Calculated properties

## Si3Ge3N8 [#6], -1.5% (001) biaxial strain
PBEsol results
energy relative to the unstrained cell: 6.544 meV/atom
mean in-plane stress, positive in tension: -6.237 GPa